Computed values

Within RS-DDH, triclinic C14H14N4O4 [P-1] (P = 1 GPa) is found to have a theoretical band gap of 4.37 eV. Within TASK, rhombohedral SrBiFeSnO6 [R3] (constrained to the SrBiFeTiO6 lattice) is found to have a theoretical band gap of 2.09 eV.